Ti₂CaO₅ (space group Pbam, no. 55), titanium self-interstitial (Tiᵢ) by DD-RSH-CAM -> (4+/3+) transition level above the valence band 3.37 eV, (4+/3+) transition level below the conduction band 2.16 eV, (3+/2+) triple donor level above the valence band 4.29 eV, (3+/2+) triple donor level below the conduction band 1.24 eV
monoclinic AlNbO4 (space group C2/m), Al on Nb's site by r²SCAN with HSE06 band edges -> (2+/1+) double donor level above the valence band 0.14 eV, (2+/1+) double donor level below the conduction band 4.98 eV, (1+/1−) transition level above the valence band 1.69 eV, (1+/1−) transition level below the conduction band 3.43 eV, (1−/2−) double acceptor level above the valence band 2.66 eV, (1−/2−) double acceptor level below the conduction band 2.45 eV
TiNaCsO₃ (space group Cmcm, no. 63) by r²SCAN with HSE06 band edges (remark: only lower bounds) -> p-type pinning level above the valence band edge 0.82 eV, n-type doping limit (E_CBM − EF) 0.22 eV
cubic scandium oxide (space group Ia3̄, no. 206), defect pair of a vacancy on the oxygen sublattice and a substitutional fluorine impurity at the oxygen site (VO–FO) by DFT-HSE06 -> total magnetization for charge state q = +3 0 μ_B, total magnetization for charge state q = +2 1 μ_B, total magnetization for charge state q = +1 0 μ_B, total magnetization for charge state q = 0 1 μ_B, total magnetization for charge state q = -1 0 μ_B, total magnetization for charge state q = -3 0 μ_B
C20H26MnN4O12S2 (space group P-1), (1-10) surface, ending in H (out of MnC2H4N2O4) over C (out of C4O), HN (out of H2N), C (out of CH2), H (out of HO2), C (out of CH) and CH, from the bulk band edges by r²SCAN+rVV10 -> conduction band minimum below the vacuum level 3.95 eV
baddeleyite-type hafnium oxide, defect pair of a substitutional sulfur impurity at the oxygen site and a substitutional magnesium impurity at the hafnium site (SO–MgHf) by DFT-HSE06 (remark: Mg_Hf–S_O(+4) may not be converged) -> metastable (4+/3+) transition level above the valence band 2.10 eV, metastable (4+/3+) transition level below the conduction band 3.59 eV
monoclinic gallium oxide, defect pair of a substitutional nitrogen impurity at the oxygen site and a substitutional germanium impurity at the gallium site (NO–GeGa) by DFT-HSE06 (remark: Ge_Ga–N_O(+5) is lower with its parts further apart; Ge_Ga–N_O(+5) may not be converged) -> total magnetization for charge state q = +5 1 μ_B
ZnCdS₂ (space group P4̄m2, no. 115), sulfur antisite on the cadmium site (SCd) by r²SCAN with HSE06 band edges (remark: further charges may be stable) -> unpaired-spin count for q = +2 0.00, unpaired-spin count for q = +1 1, unpaired-spin count for q = 0 0.00, unpaired-spin count for q = -2 0.00
A15 GaNb₃, (1 1 0)-oriented surface, terminated by half a plane of Ga over Nb by DFT-r2SCAN -> outward displacement of the outermost Ga atoms relative to the slab centre -0.22 Å
Ta₃YO₉ (space group P2₁/m, no. 11), vacancy on the yttrium sublattice (VY), at the chemical potential limit most favorable to the defect by r²SCAN with HSE06 band edges (remark: By its imaginary polar vibration the perfect crystal would distort at 0 K, and these numbers are for the undistorted form) -> formation energy (EF = Eg/2) 1.48 eV
NiZn₂O₄ (space group Imma, no. 74), (0 1 1)-oriented surface, terminated by half a plane of Ni over Zn by DFT-r2SCAN -> outward displacement of the outermost Ni atoms relative to the slab centre -0.14 Å
Sn₂TiO₄ (space group P4₂/mbc, no. 135), (1 0 0)-oriented surface, terminated by Sn (out of SnO₂) over 2 O (out of SnO₂) and Sn, from the bulk band edges by DFT-r2SCAN -> conduction band minimum below the vacuum level 3.26 eV
hafnium triselenide (space group P2₁/m, no. 11), self-trapped hole (STH) by r²SCAN+rVV10 (remark: no self-trapped carrier was found) -> energy gain upon self-trapping 0.00 eV
Sn₃RhNi₂Sc₃ (space group P6̄2m, no. 189), (112̄1)-oriented surface, terminated by Rh over Sn by DFT-r2SCAN -> WF 4.41 eV
calcium metagermanate (space group P1̄, no. 2), substitutional nitrogen impurity at the oxygen site (NO), Wyckoff position 2i (0.2, 0.98, 0.38) by r²SCAN with HSE06 band edges (remark: further charges may be stable) -> emission linewidth at 300 K for electron capture by the 0 charge state 0.71 eV
Al₂CS (space group I4̄2d, no. 122), vacancy on the aluminum sublattice (VAl), at the chemical potential limit most favorable to the defect by r²SCAN with HSE06 band edges (remark: further charges may be stable) -> formation energy in the +3 charge state with the Fermi level at the valence band maximum 2.40 eV, formation energy in the +2 charge state with the Fermi level at the valence band maximum 2.82 eV, formation energy in the +1 charge state with the Fermi level at the valence band maximum 3.83 eV, formation energy in the 0 charge state with the Fermi level at the valence band maximum 5.91 eV, formation energy in the -1 charge state with the Fermi level at the valence band maximum 6.22 eV, formation energy in the -2 charge state with the Fermi level at the valence band maximum 8.93 eV
CsH3P2O6 (space group P-1), (010) surface, ending in H (out of CsH) over half a plane of H2O2 and O, from the bulk band edges by DFT-r2SCAN -> ionization energy 7.66 eV
α-silicon nitride, interstitial chromium atom (Crᵢ) by r²SCAN with HSE06 band edges (remark: further charges may be stable) -> (3+/2+) triple donor level above the valence band 0.07 eV, (3+/2+) triple donor level below the conduction band 6.06 eV, (2+/1+) double donor level above the valence band 2.06 eV, (2+/1+) double donor level below the conduction band 4.08 eV, (1+/2−) transition level above the valence band 5.36 eV, (1+/2−) transition level below the conduction band 0.78 eV
gallium nitride, defect pair of a substitutional lithium impurity at the gallium site and a substitutional beryllium impurity at the gallium site (LiGa–BeGa) by DFT-HSE06 -> total magnetization for charge state q = -2 1 μ_B, total magnetization for charge state q = -3 0 μ_B
wurtzite-kesterite copper zinc silicon sulfide by DFT-r2SCAN -> calculated minimum direct energy gap 2.13 eV [experiment: Cu2ZnSiS4 (wurtz-stannite, Pmn21): smallest direct gap 3.32 eV (300 K)]
Al₇Sr₆O₁₆F (space group I4̄2d, no. 122), vacancy on the oxygen sublattice (VO), atomic position 16e: 0.07, 0.19, 0.31 by DFT-HSE06 (remark: further charges may be stable) -> (2+/0) transition level above the valence band 4.46 eV, (2+/0) transition level below the conduction band 0.81 eV
orthorhombic barium digermanide, (1 0 1)-oriented surface, terminated by 2 Ge over Ba by DFT-r2SCAN -> E − E_VBM of occupied surface states 0.29 eV, azimuthally averaged tensile surface stress 0.3 N/m
ScEr₃K₄O₈ (space group R3̄m, no. 166), potassium antisite on the erbium site (KEr) by r²SCAN with HSE06 band edges (remark: further charges may be stable) -> zero-phonon line for electron capture in charge state -1 3.78 eV, E_rel (e⁻ capture at q = -1) 1.16 eV, average phonon energy for electron capture in charge state -1 44 meV, Huang–Rhys factor (lower bound) for electron capture in the -1 charge state 26.5, classical activation energy for non-radiative electron capture by a centre of charge -1 1.48 eV, emission peak energy for radiative electron capture in charge state -1 2.62 eV
GeNb2O6 (space group Cc), As on Ge's site by r²SCAN with HSE06 band edges (remark: further charges may be stable) -> unpaired-spin count for q = +1 0.00, unpaired-spin count for q = 0 1